Ga4 Y5 [Pnma] was studied in DFT (r2SCAN), where its density equals 5.36 g/cm³, its energy above competing phases equals 11 meV/atom, its cohesive energy equals 4.24 eV/atom and its states at Fermi level equals 0.85 per eV per atom.
Within r2SCAN+rVV10, CaMg2Zn12GeF32 [C2] is found to have a density of 4.64 g/cm³, an energy above competing phases of 38 meV/atom and a cohesive energy of 4.02 eV/atom.
Within DFT (r2SCAN), O6 Pd3 Zn1 [Cmmm] is found to have a density of 7.28 g/cm³, an energy above competing phases of -37 meV/atom and a cohesive energy of 3.85 eV/atom.
Within r2SCAN+rVV10, Ba3MgIr2 [Cmcm] is found to have a density of 6.86 g/cm³, a cohesive energy of 4.03 eV/atom and a states at Fermi level of 0.655 per eV per atom.
Cu6 O8 Zn1 [Fm-3m] was studied in DFT (r2SCAN), where its density equals 5.22 g/cm³, its energy above competing phases equals 46 meV/atom, its cohesive energy equals 3.97 eV/atom and its states at Fermi level equals 0.20 per eV per atom.
KBa5PtBi2 [Immm] (no spin) was studied in r2SCAN+rVV10, where its density equals 6.12 g/cm³, its cohesive energy equals 3.34 eV/atom and its states at Fermi level equals 0.552 per eV per atom.
Within DFT (r2SCAN), B4 C17 Ti14 W4 [P-3m1] is found to have a density of 7.10 g/cm³, an energy above competing phases of 78 meV/atom and a states at Fermi level of 0.14 per eV per atom.
Mn1 P1 Sc1 [P-62m] was studied in DFT (r2SCAN), where its density equals 4.71 g/cm³, its energy above competing phases equals 24 meV/atom, its cohesive energy equals 4.65 eV/atom and its states at Fermi level equals 0.32 per eV per atom.
Within DFT (r2SCAN), Ni6 Si6 Y1 [P4/nbm] is found to have a density of 6.01 g/cm³, a cohesive energy of 5.01 eV/atom and a states at Fermi level of 0.39 per eV per atom.
Within DFT (PBEsol), WMo2C2O2 [R-3m] is found to have a density of 9.08 g/cm³, an energy above competing phases of 19 meV/atom and a states at Fermi level of 0.16 per eV per atom.
Rb2LiLaH6 [Fm-3m] was studied in DFT (r2SCAN), where its density equals 2.93 g/cm³, its energy above competing phases equals 189 meV/atom and its cohesive energy equals 2.38 eV/atom.
Within DFT (r2SCAN), Ba1 Cs1 Ge4 Sr2 [Cmm2] is found to have a density of 4.29 g/cm³, an energy above competing phases of 80 meV/atom, a cohesive energy of 3.27 eV/atom and a states at Fermi level of 0.16 per eV per atom.
Within DFT (r2SCAN), N10 Sc2 Zr7 [C2/m] is found to have a density of 6.12 g/cm³, an energy above competing phases of 22 meV/atom, a cohesive energy of 6.98 eV/atom and a states at Fermi level of 0.22 per eV per atom.
Cu6TeS2 [Fd-3m] was studied in r2SCAN+rVV10, where its density equals 6.57 g/cm³, its energy above competing phases equals 153 meV/atom and its cohesive energy equals 3.73 eV/atom.
Within r2SCAN+rVV10, In2ONF [Ibca] is found to have a density of 6.74 g/cm³, an energy above competing phases of 63 meV/atom and a cohesive energy of 4.18 eV/atom.
Cu1 S2 Sc1 [P3m1] was studied in r2SCAN+rVV10, where its density equals 4.00 g/cm³, its energy above competing phases equals -30 meV/atom and its cohesive energy equals 5.13 eV/atom.
Within DFT (r2SCAN), Al3 Be2 Cu5 Sc1 Y1 [C2] is found to have a density of 5.33 g/cm³, an energy above competing phases of 32 meV/atom, a cohesive energy of 4.19 eV/atom and a states at Fermi level of 0.37 per eV per atom.
Within DFT (r2SCAN), O6 S1 Te1 [C2/m] is found to have a density of 3.95 g/cm³, an energy above competing phases of 42 meV/atom and a cohesive energy of 3.78 eV/atom.
Within r2SCAN+rVV10, S4 Tl4 Zr1 [P-1] is found to have a density of 7.27 g/cm³, an energy above competing phases of -23 meV/atom and a cohesive energy of 4.03 eV/atom.
Al5 As4 Li1 Te2 [Pmc2$_1$] was studied in r2SCAN+rVV10, where its density equals 3.90 g/cm³, its energy above competing phases equals 25 meV/atom and its cohesive energy equals 3.79 eV/atom.
Within DFT (r2SCAN), As2 Pd15 [P-1] (no spin) is found to have a density of 11.13 g/cm³, a cohesive energy of 4.12 eV/atom and a states at Fermi level of 0.502 per eV per atom.
Au4 Ti5 [P4/nmm] was studied in DFT (r2SCAN), where its density equals 11.22 g/cm³, its cohesive energy equals 4.54 eV/atom and its states at Fermi level equals 0.654 per eV per atom.
Within r2SCAN+rVV10, Al3 Cu1 N5 P1 [P2$_1$] is found to have a density of 4.06 g/cm³, an energy above competing phases of 16 meV/atom and a cohesive energy of 5.45 eV/atom.
Within r2SCAN+rVV10, WRe3ON7H4 [Pm] is found to have a density of 9.90 g/cm³, an energy above competing phases of 3 meV/atom and a cohesive energy of 5.35 eV/atom.